{"compound": "CaAl2SiSn", "space_group": "P3m1, trigonal", "method": "r2SCAN+SOC", "ΔHf [eV atom⁻¹]": -0.29}
{"compound": "Hf2GaSi3", "space_group": "R-3m, rhombohedral", "method": "HSE06", "remark": "doubtful: it includes the strain energy of another functional's geometry", "ΔHf [eV atom⁻¹]": -0.12}
{"compound": "Eu3Bi2", "space_group": "P-3m1, trigonal", "method": "SevenNet-0 (machine-learned potential)", "ΔHf [eV atom⁻¹]": -0.89}
{"compound": "Pb2Sn2HgTe5", "space_group": "Cm", "method": "rev-vdW-DF2", "ΔHf [eV atom⁻¹]": -0.36}
{"compound": "In2Ga2P3Sb", "space_group": "Amm2, orthorhombic", "method": "HSE06", "ΔHf [eV atom⁻¹]": -0.30}
{"compound": "ScCuZnAl", "space_group": "F-43m, cubic", "method": "r²SCAN", "ΔHf [eV atom⁻¹]": -0.42}
{"compound": "In2GaAs3", "space_group": "P3m1, trigonal", "method": "MACE-MPA-0 (machine-learned potential)", "ΔHf [eV atom⁻¹]": -0.26}
{"compound": "Sn3Si3N8", "space_group": "R-3m, rhombohedral", "method": "r2SCAN+rVV10", "ΔHf [eV atom⁻¹]": -0.48}